When a Ga atom (bonded to 4 O at 1.76 to 1.90 Å) in InGaZnO4 in a low-density amorphous state at 5.53 g/cm³ (undefected host, quenched structure no. 5) is calculated with HSE06 on r2SCAN geometries (remark: such values missed their lab check; a learned potential made the glass), the quadrupole coupling C_Q of ⁷¹Ga is -28.0 MHz.